DFT results

| compound | symmetry | system | method | remark | energy of formation [eV] |
|---|---|---|---|---|---|
| orthorhombic CsFeSe₂ | Immm, orthorhombic | V_Cs⁰, 32-atom simulation cell, with respect to the elemental phases | LDA | doubtful: it includes the strain energy of another functional's geometry | 3.10 |